Task: estimate the PET-OMAD-S (machine-learned potential) result for YPd2In (space group Fm-3m).
Answer: cell volume per atom 19 Å^3/atom